Simulation summary

Calculations on ordered GaP0.5As0.5(110) surface (space group Pmc21) (10.3 Å thick layer) with HSE06@PBE yield an ionization energy of 5.47 eV. Calculations on Si at the N position (SiN) (site 3 of 3) in Sc5InN6 (space group P-3m1) (16.7% Si-doped) with TPSS yield a calculated gap between filled and empty levels of 0.000 eV. With DFT-r2SCAN, we obtain for neutral antisite Co on the Ir sublattice (CoIr) in IrCo3Si4 (space group R3) (32-atom supercell, elemental reference states) a defect formation energy of 0.19 eV. With DFT-PBEsol, we obtain for Ge at the Al position (GeAl) in CuGaAl4O8 (space group F-43m) (1 out of 8) a density of states within about 0.4 eV of the Fermi level of 0.070 states/eV per atom.